Simulation summary

DFT (PBEsol) run on CoAuIn3 [P3m1] finished: formation energy = -0.1 eV/atom